Simulation summary

Co6Sn2B (Fm-3m)
functional: the filling of voids (a learned potential's choice of filling)
H atoms taken up per formula unit: 1